First-principles data

## CsZn4Fe5S12 (space group P1)
DFT-r2SCAN results
magnetization M: 0.00 μB per atom

## ZnTi2GeS6 (space group P-3m1)
r²SCAN+rVV10 results
magnetization M: 0.00 μB per atom

## potassium cyanide (KCN) (space group R3m)
DFT-r2SCAN results
magnetization M: 0.00 μB per atom

## Cs10Sn4Te3 (space group I-42m)
r²SCAN+rVV10 results
magnetization M: 0.00 μB per atom

## La2CoSb3 (space group P4/nmm)
r²SCAN+rVV10 results
remark: the magnetic order is undecided
magnetization M: 0.18 μB per atom

## MnOs2O6 (space group P42/mnm)
DFT-HSE06 results
remark: the magnetic order is undecided
magnetization M: 0.06 μB per atom

## KNi5Cu3 (space group P63/mmc)
DFT-r2SCAN results
remark: the magnetic order is undecided
magnetization M: 0.00 μB per atom

## CrMnAsF (space group P42/nmc)
r²SCAN+rVV10 results
magnetization M: 0.00 μB per atom

## WCo3B2 (space group R-3m)
DFT-r2SCAN results
magnetization M: 0.00 μB per atom

## dinickel boride (Ni2B) (space group Fm-3m)
DFT-r2SCAN results
magnetization M: 0.00 μB per atom

## Sc8N5 (space group R-3m)
DFT-r2SCAN results
magnetization M: 0.00 μB per atom

## CuFeHf2O6 (space group Pca21)
r²SCAN+U results
magnetization M: 0.00 μB per atom